Computed values

Calculations on α-quartz SiO<sub>2</sub> with SCAN (remark: doubtful: it includes the strain energy of another functional's geometry) yield a relative total energy (I-4m2 phase taken as zero) of -48.98 meV atom⁻¹.
Calculations on PbZrO3 (Amm2) (-0.8% biaxial strain in the (001) plane) with HSE06@PBE yield a computed band-gap energy of 3.7 eV.
With DFT-PBE, we obtain for Pb2YNbO6 (Fm-3m) a CBM effective mass of 0.28 m0.
With DFT-PBEsol, we obtain for ZnSnAsSb (R3m) (-1% [1-100] uniaxial strain) an a of 4.230 Å, a length of lattice vector c of 21.22 Å, a ρ<sub>calc</sub> of 5.729 g/cm^3, an average nearest-neighbor distance of 2.576 Å, a min. As–1NN distance of 2.470 Å and a longest As–neighbour distance in the first coordination sphere of 2.593 Å.
Calculations on SnLa<sub>2</sub>TiO<sub>6</sub> (R-3) with DFT-PBE yield a lowest optical phonon frequency at Γ (imaginary shown as negative) of -89.17 cm-1.
Calculations on TiNbAl4 (F222) with DFT-PBE yield a magnetization M of 0.1 μB per atom.
Calculations on In<sub>2</sub>GaAlSb<sub>4</sub> (Pmm2) (+1.5% [010] uniaxial strain) with DFT-r2SCAN yield an energy relative to the unstrained structure of 1.571 meV atom⁻¹ and a uniaxial stress (tension positive) of 1.042 GPa.
Calculations on RbO3Cl (P21/m) with SevenNet-l3i5 (machine-learned potential) yield a ΔH<sub>f</sub> of -0.7 eV per atom. Measurements on RbO3Cl (R3m) find a formation enthalpy of -392.4 kJ/mol (298 K).